N at the O position in cubic Mg3O4Zn (space group P-43m, No. 215) (1 out of 16) was studied in r2SCAN, where its computed maximum gap around the Fermi energy equals 2.316 eV and its computed gap between the highest occupied and lowest unoccupied levels equals 0.000 eV.